Computed values

Q: What does r2SCAN give for the CaIn4Ni(2 1 1) surface (Pmma, No. 51) (remark: on (211), N next to Ca and Ni, H to Ni)?
A: The r2SCAN NH3* dissociation barrier is 1.33 eV, the NH3 dissociation barrier starting from the gas-phase molecule at the r2SCAN level is 0.34 eV and the r2SCAN transition-state energy for NH3 dissociation is 0.34 eV.